Simulation summary

At the PBEsol level, Mo substituting for Si in Mg2SiO4 (space group P-3m1) (1 in 6) shows a cell spin magnetic moment of 2 μB and a largest atomic spin magnetic moment of 1.006 μB.